First-principles data

Si(100) (2×1) reconstructed surface with every dimer atom capped by one H, tricarbonyl(2,3-dimethylbutadiene)ruthenium adsorbed, 1.18 nm² cell by rev-vdW-DF2//r2SCAN+rVV10 (remark: not checked against measurements) -> molecular adsorption energy (negative if bound) -0.51 eV